DFT results

reaction Mo(N(CH3)2)2* + O* → Mo(CH3NCH2)(N(CH3)2)* + OH* on Mo(111); RPBE//rev-vdW-DF2 (remark: this method puts whole depositions too far uphill); Δ_rE for separately adsorbed species 0.41 eV
reduced-density amorphous InGaZnO4 (ρ = 4.75 g cm⁻³), In atom (bonded to 6 O; 3.09 Å from the defect) at interstitial H (charge +1; as a hydroxyl; nearest metals Zn at 2.3 Å, Zn at 2.4 Å, In at 2.6 Å, Zn at 2.7 Å and Ga at 2.9 Å); LAK on r²SCAN geometries (remark: such values missed their lab check, which had only other elements; a learned potential made the glass); ¹¹⁵In NMR quadrupolar coupling parameter C_Q 137 MHz
amorphous In-Ga-Zn oxide (In:Ga:Zn = 3:1:1), O atom (bonded to 3 In and 1 Ga; 3.77 Å from the defect) at interstitial H (charge +1; as a hydroxyl; nearest metals Zn at 2.4 Å, In at 2.6 Å, Ga at 2.7 Å, In at 3.1 Å and In at 3.1 Å); r2SCAN (remark: not checked against measurements; a learned potential made the glass; without the cell's charged background, about 0.2 eV higher per unit of positive charge; with the core hole its sign may differ); initial-state O 1s core-level binding energy shift relative to the O average in the defect-free film 0.01 eV; initial-state ΔBE(O 1s) vs. the same atom without the defect 0.00 eV
breakup of free AgCl(PH3)⁺ into the PH3⁺ fragment ion and its neutral partner AgCl; ωB97M-V//ωB97X-D3(BJ) (remark: not checked against measurements); ΔE of dissociation at 0 K 1.76 eV
Zn on the Al site at the (101)[010] symmetric tilt grain boundary in θ-CuAl2, solute concentration at the boundary of 1 atom/0.92 nm²; r2SCAN (remark: not checked against measurements; a lower structure of the clean boundary exists); change in ideal work of separation per segregant atom, Rice-Wang thermodynamic model, segregant at its most favourable site on either fracture surface (negative if embrittling) 0.09 eV; Δ(2γ_int), solute at its most stable site on either fracture surface 0.02 J m-2; solute segregation energy to the free surface of CuAl2, substitutional bulk reference, most favourable site on either fracture surface (negative favours segregation) -0.13 eV
gas-phase reaction between MoO2Cl2 and SiCl2 yielding the insertion product MoO2(SiCl3)Cl; CCSD(T)//ωB97X-D3(BJ) (remark: the same calculation in ωB97M-V missed its lab check on transition metals' reaction enthalpies; a species has a lower, rearranged form); enthalpy of reaction at 298 K -116.6 kJ/mol
wurtzite GaN(0001) thin-film capacitor with its top and bottom Ir(111) electrodes shorted together, film thickness 8 cation planes, face-centered cubic iridium strained in-plane to match the film, atomically sharp interfaces, single-domain state; r²SCAN+rVV10 (remark: not checked against measurements); normal component of the zero-field polarization for the geometry of the film's central layers, measured from the centrosymmetric layered hexagonal structure 135.1 μC/cm²; electric displacement D at the film center 136.7 μC/cm²; perpendicular strain ε_⊥ at the centre of the film, measured from bulk with the same in-plane lattice -0.1 %; mean bulk cation–anion polar displacement along the out-of-plane direction 0.64 Å
gaseous MgCl(NH2)⁻, doublet, anion of: amidochloromagnesium; ωB97X-D3(BJ); distance between Mg and Cl 2.320 Å; distance between Mg and N 1.947 Å; angle Cl-Mg-N 118 deg
reaction AlH(CH3)2Cl* + Ir(CO)3* → Ir(CH3)(CO)3* + AlH(CH3)Cl* on the Al/Ir-terminated IrAl(110) surface; harmonic transition-state theory on optB88-vdW//rev-vdW-DF2 (remark: the same calculation in rev-vdW-DF2 missed its lab check on barriers; a bond is so stretched that an adsorbate may be little more than its pieces); log10 k_fwd (s⁻¹ per site, unit coverages) at 200 °C -2.0; log10 k_fwd (s⁻¹ per site, unit coverages) at 300 °C 0.7; log10 k_fwd (s⁻¹ per site, unit coverages) at 400 °C 2.7; log10 of the backward rate constant in site⁻¹ s⁻¹ at 300 °C and unit coverages -1.6
clean (111) surface of copper, reaction HfCp(NMe2)3 → C11H22HfN3* + H* (by C-H scission; HfCp(NMe2)3 = (cyclopentadienyl)tris(dimethylamido)hafnium) at a full inhibitor layer of hexanethiol (bound by HexSH → C6H13S* + ½ H2; 6.1 per nm²), less one molecule per cell,, cell footprint 1.48 nm², gas pressure set to 10 Pa; transition-state theory on rev-vdW-DF2//r²SCAN+rVV10 (remark: not checked against measurements; a lower path may exist; a surface atom is drawn up, over an unknown barrier; from a constrained structure, not a true saddle; with estimated vibrations); activation energy of the reaction from the adsorbed state, from the local Arrhenius slope at 250 °C 3.75 eV; log10 of the first-order rate constant for reaction of the adsorbed species, in s⁻¹, at 250 °C -23.4; log10 of the reaction probability at 250 °C -38.5
dissociation of adsorbed SiClF into adsorbed SiCl and adsorbed F on the Ru/Si-terminated (110) surface of CsCl-type RuSi; rev-vdW-DF2; TS F···Si distance (bond cleavage) 2.39 Å; imaginary frequency of the transition state (magnitude, rigid slab) 47 1/cm; q_Bader(ads) at the TS -0.35 e; ZPE correction to the forward barrier -0.02 eV
Σ13 (510)[001] symmetric tilt grain boundary in CsCl-type RhAl; r²SCAN + Landauer transport (remark: this method missed its lab check on pure metals' clean boundaries); area-normalized resistance 2.93 fΩ m²; mean electron reflection probability 57.6 %; conductance per area from the Landauer formula 0.1964 ×10¹⁵ S/m²
ZrPtGa (P-62m, No. 189), r2SCAN-relaxed structure; LAK + Boltzmann transport with a constant mean free path (remark: not checked against measurements); orbital magnetoresistance with the field perpendicular to the current (three-axis average, field × mean free path = 100 T nm) 0.93 %; orbital magnetoresistance with the field perpendicular to the current (three-axis average, field × mean free path = 1000 T nm) 46 %; orbital Δρ_∥/ρ_0 averaged over three axes at Bℓ = 100 T·nm 0.66 %; orbital Δρ_∥/ρ_0 averaged over three axes at Bℓ = 1000 T·nm 26 %
a-InGaZnO (In:Ga:Zn = 2:1:2), Ga atom (neighbours O at 1.89, 1.95, 1.96 and 2.00 Å; H at 1.69 Å; nearest metal In at 2.96 Å; 1.69 Å from the defect) at an O vacancy holding two H (charge 0; as two H on metals; the missing O was bonded to 2 In, 1 Ga and 1 Zn; nearest metals Zn at 1.9 Å, In at 2.2 Å, Ga at 2.3 Å, In at 2.6 Å and Zn at 3.1 Å); HSE06 ΔSCF on r²SCAN geometries (remark: not checked against measurements; a learned potential made the glass; includes a lasting rearrangement of the glass); Ga 2p chemical shift in binding energy, referenced to the average of all Ga sites in the defect-free film 0.18 eV
monoclinic (P21/c) Hf0.5Zr0.5O2 with Ca on 3.12% of the cation sites and compensating vacancies on 1.56% of the O sites, stress-free, one quasi-random Zr16Hf15CaO63 cell; r2SCAN (remark: not checked against measurements); shortest cell edge in the pseudocubic setting 5.147 Å; second-longest pseudocubic lattice parameter 5.205 Å; max(a_pc, b_pc, c_pc) 5.324 Å
ferroelectric lithium metaniobate (R3c, No. 161), Al-on-Nb substitution (AlNb), chemical potentials referenced to the elemental phases; rev-vdW-DF2 with HSE06 band edges (remark: not checked against measurements); formation energy for E_F in the middle of the band gap 2.39 eV; defect charge state q (E_F at midgap) -2 e
single gas-phase pair of neutral Cs and W atoms, lowest state found, V(r)/(Z_1Z_2e²/4πε_0r); scalar-relativistic r²SCAN (remark: not checked against measurements; lacks spin-orbit coupling, which matters here); Coulomb screening factor for atoms 2 Å apart 0.000188; Coulomb screening factor for atoms 2.2 Å apart 8.01e-05; Coulomb screening factor for atoms 2.4 Å apart 2.33e-05; Coulomb screening factor for atoms 2.6 Å apart -1.04e-05; Coulomb screening factor for atoms 2.8 Å apart -3.25e-05
Ru(0001) slab with an ordered (2×2) overlayer of O adatoms in threefold hcp positions (¼ monolayer), C atom (in CH3; bonded to 3 H, and to Ru of the surface; one of 2 alike) of reacted GaMe3 (split into CH3Ga (on Ru) and 2 × CH3 (on Ru)), 0.99 nm⁻² coverage; r²SCAN ΔSCF on r²SCAN+rVV10 geometries (remark: its lab check passed, but had no case like this; other products may be lower); Fermi-referenced C 1s XPS binding energy calibrated to a single measured peak 282.42 eV
gas-phase reaction TaF3(OH)2 → TaF3(OH) + OH; a collision-limit estimate on PBE0-D3(BJ) (remark: not checked against measurements); log₁₀ of the upper-bound high-pressure-limit rate coefficient in s⁻¹ at 200 °C -33.0; log₁₀ of the upper-bound high-pressure-limit rate coefficient in s⁻¹ at 300 °C -24.0; log₁₀ of the upper-bound high-pressure-limit rate coefficient in s⁻¹ at 400 °C -17.8
wurtzite AlN(0001) thin-film capacitor with its top and bottom Ag(111) electrodes shorted together, 8 cation planes thick, fcc Ag strained to fit the film, abrupt single-domain model, at the interface that the polarization points toward; r²SCAN+rVV10 (remark: not checked against measurements; the electrode is strained by up to 5.3%; an electrode reconstructed); distance between the film's outermost cation plane and the first electrode plane 2.49 Å; first-layer buckling of the electrode 0.17 Å; areal charge density σ of the nearer electrode half from Bader analysis -4.84 e/nm²; mean Bader charge on the outermost nitrogen atoms of the film -2.40 e; maximum vertical offset Δz of the film's N from its outermost cations (positive toward the electrode) -0.60 Å
single gas-phase pair of neutral Kr and Re atoms, lowest-energy electronic solution found; scalar-relativistic r²SCAN; E_HOMO at R = 0.35 Å -3.45 eV; E_HOMO at R = 0.4 Å -3.97 eV; E_HOMO at R = 0.45 Å -4.85 eV; E_HOMO at R = 0.5 Å -4.79 eV; E_HOMO at R = 0.6 Å -4.66 eV; E_HOMO at R = 0.7 Å -4.65 eV
Sc-doped wurtzite AlN with Sc on 8.33% of cation sites, (0001) growth plane, -1% biaxial strain, disorder represented by a single quasi-random Al44Sc4N48 supercell; r²SCAN+rVV10; mean Bader charge on Al atoms 2.50 e; mean Bader charge on Sc atoms 1.88 e; mean Bader charge on N atoms -2.45 e
fluorine incorporated in place of oxygen in an amorphous oxide of In, Ga and Zn in the atomic ratio 4:2:3, mean of the values at the individual sites; HSE06 (remark: a learned potential made the glass; not checked against measurements; the sites that gave a value needn't be typical); incorporation energy of ½F2 into the O vacancy (initial charge +2, final charge +1, Fermi energy at the CBM, negative if exothermic) -4.35 eV
zinc-blende GaAs (F-43m), C on Ga's site, charge +1, no free-carrier scattering, 1e20 defects/cm³; HSE06 (partly with r²SCAN force constants) + T-matrix and Boltzmann transport (remark: the same calculation in r2SCAN missed its lab check on dopants that give free carriers; the defect's scattering is probably a little low); ⟨τ_ph-def⁻¹⟩ at 0.5 THz 0.013 ns⁻¹; ⟨τ_ph-def⁻¹⟩ at 1 THz 0.26 ns⁻¹; ⟨τ_ph-def⁻¹⟩ at 1.5 THz 2.3 ns⁻¹; ⟨τ_ph-def⁻¹⟩ at 2 THz 19 ns⁻¹; ⟨τ_ph-def⁻¹⟩ at 3 THz 73 ns⁻¹; ⟨τ_ph-def⁻¹⟩ at 4 THz 63 ns⁻¹